Calculated properties

With HSE06, we obtain for K<sub>2</sub>PbUBr<sub>8</sub> (#10) a computed band gap E<sub>g</sub> of 2.5 eV.
With HSE06, we obtain for AcMgGeBr (#166) a computed band gap E<sub>g</sub> of 1.4 eV.
With HSE06, we obtain for BiScO<sub>3</sub> (#62) a computed band gap E<sub>g</sub> of 3.9 eV.
Calculations on Fr<sub>2</sub>KAuF<sub>6</sub> (#225) with HSE06 yield a computed band gap E<sub>g</sub> of 3.1 eV.
With r2SCAN, we obtain for scheelite-type NaLaW<sub>2</sub>O<sub>8</sub> (#82) a computed band gap E<sub>g</sub> of 4.6 eV. Experimentally, NaLaW2O8 (I41/a) has an optical gap of 4.07 eV (powder, UV absorption spectroscopy).
With r2SCAN, we obtain for Hf3V2Ga3 (P63/mcm) a computed band gap E<sub>g</sub> of 0.0 eV.
With HSE06, we obtain for K<sub>4</sub>Ge<sub>2</sub>O[B<sub>4</sub>O<sub>8</sub>(OH)]<sub>2</sub> (#15) a computed band gap E<sub>g</sub> of 6.2 eV.
Calculations on Cu<sub>3</sub>FeS<sub>4</sub> (#121) with HSE06 yield a computed band gap E<sub>g</sub> of 0.0 eV.